Calculated properties

Formula & Space group & System & Theory & Result \\
\hline
ordered AlP0.5As0.5 & P-6m2 & (11-20) surface, 9.1 Å thin film & r²SCAN & computed smallest direct gap 1.392 eV \\
GeO & Pmn21 & 2D form, 1-layer-thick film & HISS & computed smallest direct gap 4.345 eV \\
ordered Sr2CuO2Br0.5Cl0.5I & Amm2 & - & PBEsol & formation energy -2.00 eV per atom \\
KPF6 & R-3 & (11-20) surface, 3.7 Å film & HSE12s & ionization energy 11.32 eV \\
Ag4Cu3 & I4mm & (100) surface, 4.2 Å film & HISS & work function 4.08 eV \\
Ag4Cu5 & P3m1 & - & PBEsol+D3(BJ) & density of states within about 0.4 eV of the Fermi level 0.279 states/eV per atom \\
C4O4Pb & I41/amd & neutral C monovacancy (2-fold site), 36-atom host supercell & HSE06 & largest shift of a host atom 0.906 Å \\
As2BaCdSr & Cmc21 & (100) surface, 9.0 Å thin film & PBEsol+D3(BJ) & electron affinity 2.60 eV \\